{"formula": "aqueous-phase [Ag(NH2OH)(OH)]", "case": "linear, singlet, ligand bound by 1 amine N, protonated at O on N; ligand, in any protonation state: hydroxylamine", "xc": "ωB97M-V/SMD//B3LYP-D4 with no outer waters", "Wiberg bond index (WBI) for Ag–N(amine)": 0.27, "Ag-OH bond order (Wiberg)": 0.33}